Calculated properties

Formula & Symmetry & Case & Theory & Remark & Result \\
\hline
amorphous InGaZnO4 with 6.9 OH per nm² & - & C atom (in C2H6Si; bonded to 3 H and Si; C-Si 1.88 Å) of the adsorbed product of the step O-H* + O-SiMe2(NMe2)* → (O)2SiMe2* + HNMe2 (earlier: SiMe2(NMe2)2 binds at O-H and loses NMe2 as HNMe2), coverage 0.86 per nm² & r2SCAN ΔSCF on r2SCAN+rVV10 geometries & not checked against measurements; one small patch, and a learned potential made the glass; the surface is metastable, as it has a lower form; the product may have lower forms & C 1s core-electron binding energy shift (ΔCEBE) from C with 3 H and one Si as bonded neighbors in an isolated Me2Si(NMe2)2 molecule -0.82 eV; initial-state shift ΔE$_{init}$(C 1s) relative to C bonded to 3 H and Si in a free SiMe2(NMe2)2 molecule 0.22 eV; C 1s ΔE$_B$, final-state part (ref. C bonded to 3 H and 1 Si in SiMe2(NMe2)2 gas) -1.04 eV \\
diamond cubic Si & Fd$\bar{3}$m & B–Zn complex (B$_{\mathrm{Si}}$–Zn$_{\mathrm{Si}}$), charge 0, spin 1/2, about Cs symmetry, nucleus: Si with 3 Si at 2.33 to 2.36 Å and 1 Zn at 2.34 Å, 4.02 Å from the atom with the most spin & r2SCAN on HSE06 geometries & the ground state is unsure; probably depends on the cell's size; rough, as it's sensitive to the k-mesh; the isotropic part lacks core polarization & Si-29 contact hyperfine constant 9.40 MHz; anisotropic ²⁹Si hyperfine constant b (A∥ = a + 2b) -1.55 MHz \\